crystal & case & functional & remark & EA (adiabatic, anion made up of loosely associated fragments) [eV] \\
\hline
gaseous NHI & name: hydridoiodonitrogen & ωB97M-V//ωB97X-D3(BJ) & not checked against measurements; a ground state's spin is unsure & 1.65 \\